Task: estimate the DFT (r2SCAN) result for the Y-Pt-Sn compound Y₂PtSn (space group P2₁/m, monoclinic).
Answer: total magnetic moment per atom 0.00 μB/atom

Task: estimate the DFT (r2SCAN) result for Ca₂Pd₉Ge₃ (calcium palladium germanide) (space group C2/c, monoclinic).
Answer: volume 16.6 Å³ per atom

Task: estimate the DFT (r2SCAN) result for BaCa₁₅Ge₁₆O₄₈ (111̄) (space group Cm, monoclinic) (remark: perhaps lowered by a distortion).
Answer: specific surface energy 1.26 J m-2

Q: What does r²SCAN+rVV10 give for KAgPS₃ (space group C2/m, monoclinic)?
A: The enthalpy of formation is -0.69 eV per atom.